Simulation summary

Within DFT (r2SCAN), Hf5Fe4Ir (P4/mmm) is found to have a volume of 15.9 Å³/atom.
Within r2SCAN+rVV10, Cs2Ag2ZrSe4 (C222) is found to have a volume of 31.2 Å³/atom.